[r²SCAN] GaAs [F4̄3m], Sn_Ga at the As core of the 30° Shockley partial dislocation, Burgers vector 1/6⟨112⟩, line along ⟨110⟩, glide plane (111), core structure: glide set, with its core atoms paired along the line, one defect per 16.0 Å of line: Sn nearest-neighbour distance at the dislocation core (q = -1) = 2.56 Å, q_Löwdin(Sn) at the dislocation core, defect charge q = -1 = 0.49 e, separation between the most favourable binding site and the centre of the dislocation core in charge state -1 = 1.8 Å, excess Voronoi volume of its most stable site in the clean dislocation core, for charge state -1 = -0.6 %